[r²SCAN molecular dynamics] WS2, recoiling W atom, 2H polytype, bonded to 6 S, 150-atom cell at 0 K, at r2SCAN+rVV10's lattice, kicked about 3° off the line of one of its bonds, away from that neighbour, 42° from pointing at a bonded neighbour, 47° from the c axis, on a line that passes 1.3 Å from the S atom 3.8 Å ahead: maximum kinetic energy of any atom other than the PKA at a recoil energy of 6.91 eV = 0.8 eV, maximum kinetic energy of any atom other than the PKA at a recoil energy of 11.9 eV = 2.2 eV, maximum kinetic energy of any atom other than the PKA at a recoil energy of 14.3 eV = 2.0 eV, maximum kinetic energy of any atom other than the PKA at a recoil energy of 17.2 eV = 2.8 eV, maximum kinetic energy of any atom other than the PKA at a recoil energy of 18.8 eV = 2.6 eV, maximum kinetic energy of any atom other than the PKA at a recoil energy of 20.6 eV = 2.3 eV